| crystal | symmetry | method | states at the Fermi level [per eV per atom] |
|---|---|---|---|
| MgCo5Ga4 | P4/mmm | DFT (r2SCAN) | 0.28 |